First-principles data

crystal, symmetry, method, ν of the strongest IR band [cm-1], intensity of the strongest IR band [km/mol], sum of infrared (IR) band intensities [km/mol], highest longitudinal-optic (LO) polar mode frequency [cm-1]
CaCuF4, I4/mcm, PBEsol+U, 313, 372, 1460, 551